Simulation summary

## He–Sb pair (neutral atoms, isolated), state: lowest found, energy reference: free atoms
scalar-relativistic MP2 results
remark: not checked against measurements
energy relative to the separated atoms at R = 0.1 Å: 6847.7 eV
energy relative to the separated atoms at R = 0.125 Å: 4729.3 eV
energy relative to the separated atoms at R = 0.15 Å: 3449.6 eV
energy relative to the separated atoms at R = 0.2 Å: 2057.9 eV
energy relative to the separated atoms at R = 0.25 Å: 1332.3 eV
energy relative to the separated atoms at R = 0.3 Å: 893.0 eV

## Ni–Ta pair (neutral atoms, isolated), state: lowest found, energy reference: free atoms
scalar-relativistic LDA results
remark: not checked against measurements; lacks spin-orbit coupling, which matters here
energy relative to the separated atoms at R = 1 Å: 129.0 eV
energy relative to the separated atoms at R = 1.1 Å: 75.06 eV
energy relative to the separated atoms at R = 1.2 Å: 42.67 eV
energy relative to the separated atoms at R = 1.3 Å: 23.21 eV
energy relative to the separated atoms at R = 1.4 Å: 11.51 eV
energy relative to the separated atoms at R = 1.5 Å: 4.544 eV

## Na–Ru pair (neutral atoms, isolated), state: lowest found, energy reference: free atoms
scalar-relativistic PBE0 results
remark: not checked against measurements
energy relative to the separated atoms at R = 1.1 Å: 53.43 eV
energy relative to the separated atoms at R = 1.2 Å: 34.69 eV
energy relative to the separated atoms at R = 1.3 Å: 22.18 eV
energy relative to the separated atoms at R = 1.4 Å: 14.36 eV
energy relative to the separated atoms at R = 1.5 Å: 9.524 eV
energy relative to the separated atoms at R = 1.6 Å: 6.508 eV

## P–Ba pair (neutral atoms, isolated), state: lowest found, energy reference: free atoms
scalar-relativistic r2SCAN results
remark: not checked against measurements
energy relative to the separated atoms at R = 2 Å: 0.351 eV
energy relative to the separated atoms at R = 2.2 Å: -1.608 eV
energy relative to the separated atoms at R = 2.4 Å: -2.344 eV

## an isolated pair of neutral Zr and Xe atoms, lowest electronic state found, relative to the separate atoms
scalar-relativistic Hartree-Fock results
remark: not checked against measurements
energy relative to the separated atoms at R = 1.4 Å: 69.64 eV
energy relative to the separated atoms at R = 1.5 Å: 49.91 eV
energy relative to the separated atoms at R = 1.6 Å: 35.88 eV
energy relative to the separated atoms at R = 1.8 Å: 18.79 eV
energy relative to the separated atoms at R = 2 Å: 9.894 eV
energy relative to the separated atoms at R = 2.2 Å: 5.138 eV

## Zn–Ga pair (neutral atoms, isolated), state: lowest found, energy reference: free atoms
scalar-relativistic CCSD(T) results
remark: not checked against measurements; less sure, as one determinant describes the pair poorly
energy relative to the separated atoms at R = 0.9 Å: 171.1 eV

## F–Tc pair (neutral atoms, isolated), state: lowest found, energy reference: free atoms
scalar-relativistic MP2 results
remark: not checked against measurements
energy relative to the separated atoms at R = 0.7 Å: 231.2 eV
energy relative to the separated atoms at R = 0.8 Å: 130.0 eV
energy relative to the separated atoms at R = 0.9 Å: 75.35 eV
energy relative to the separated atoms at R = 1 Å: 44.24 eV
energy relative to the separated atoms at R = 1.1 Å: 25.51 eV
energy relative to the separated atoms at R = 1.2 Å: 13.91 eV

## an isolated pair of neutral P and Cs atoms, lowest electronic state found, relative to the separate atoms
scalar-relativistic PBE0 results
remark: not checked against measurements
energy relative to the separated atoms at R = 1.2 Å: 77.00 eV
energy relative to the separated atoms at R = 1.3 Å: 52.34 eV
energy relative to the separated atoms at R = 1.4 Å: 35.06 eV
energy relative to the separated atoms at R = 1.5 Å: 23.19 eV
energy relative to the separated atoms at R = 1.6 Å: 15.16 eV
energy relative to the separated atoms at R = 1.8 Å: 6.209 eV

## Te–Ba pair (neutral atoms, isolated), state: lowest found, energy reference: free atoms
scalar-relativistic CCSD(T) results
remark: not checked against measurements
energy relative to the separated atoms at R = 1 Å: 342.6 eV
energy relative to the separated atoms at R = 1.1 Å: 232.0 eV
energy relative to the separated atoms at R = 1.2 Å: 161.1 eV
energy relative to the separated atoms at R = 1.3 Å: 113.8 eV
energy relative to the separated atoms at R = 1.4 Å: 80.97 eV
energy relative to the separated atoms at R = 1.5 Å: 57.52 eV

## Be–O pair (neutral atoms, isolated), state: lowest found, energy reference: free atoms
scalar-relativistic Hartree-Fock results
remark: not checked against measurements
energy relative to the separated atoms at R = 0.25 Å: 517.3 eV
energy relative to the separated atoms at R = 0.3 Å: 343.3 eV
energy relative to the separated atoms at R = 0.35 Å: 238.6 eV
energy relative to the separated atoms at R = 0.4 Å: 173.2 eV
energy relative to the separated atoms at R = 0.45 Å: 130.7 eV
energy relative to the separated atoms at R = 0.5 Å: 102.1 eV

## Ir–Pb pair (neutral atoms, isolated), state: lowest found, energy reference: free atoms
scalar-relativistic Hartree-Fock results
remark: not checked against measurements
energy relative to the separated atoms at R = 1 Å: 379.9 eV
energy relative to the separated atoms at R = 1.1 Å: 244.9 eV

## Cl–Ca pair (neutral atoms, isolated), state: lowest found, energy reference: free atoms
scalar-relativistic LDA results
remark: not checked against measurements
energy relative to the separated atoms at R = 0.15 Å: 11725.7 eV
energy relative to the separated atoms at R = 0.2 Å: 6729.1 eV
energy relative to the separated atoms at R = 0.25 Å: 4300.1 eV
energy relative to the separated atoms at R = 0.3 Å: 2925.8 eV
energy relative to the separated atoms at R = 0.35 Å: 2007.4 eV
energy relative to the separated atoms at R = 0.4 Å: 1422.1 eV

## an isolated pair of neutral Mg and Bi atoms, lowest electronic state found, relative to the separate atoms
scalar-relativistic ωB97M-V results
remark: not checked against measurements
energy relative to the separated atoms at R = 0.25 Å: 9417.8 eV
energy relative to the separated atoms at R = 0.3 Å: 6065.3 eV
energy relative to the separated atoms at R = 0.35 Å: 4106.4 eV
energy relative to the separated atoms at R = 0.4 Å: 2880.8 eV
energy relative to the separated atoms at R = 0.45 Å: 2065.8 eV
energy relative to the separated atoms at R = 0.5 Å: 1508.1 eV

## an isolated pair of neutral He and Ta atoms, lowest electronic state found, relative to the separate atoms
scalar-relativistic PBE0 results
remark: not checked against measurements; lacks spin-orbit coupling, which matters here
energy relative to the separated atoms at R = 2 Å: 0.446 eV
energy relative to the separated atoms at R = 2.2 Å: 0.325 eV
energy relative to the separated atoms at R = 2.4 Å: 0.234 eV
energy relative to the separated atoms at R = 2.6 Å: 0.161 eV
energy relative to the separated atoms at R = 2.8 Å: 0.105 eV
energy relative to the separated atoms at R = 3 Å: 0.065 eV

## Ti–Os pair (neutral atoms, isolated), state: lowest found, energy reference: free atoms
scalar-relativistic PBE0 results
remark: not checked against measurements; lacks spin-orbit coupling, which matters here
energy relative to the separated atoms at R = 1.6 Å: -1.509 eV
energy relative to the separated atoms at R = 1.8 Å: -4.143 eV

## Li–Re pair (neutral atoms, isolated), state: lowest found, energy reference: free atoms
scalar-relativistic MP2 results
remark: not checked against measurements; lacks spin-orbit coupling, which matters here; less sure, as one determinant describes the pair poorly
energy relative to the separated atoms at R = 2.2 Å: 0.238 eV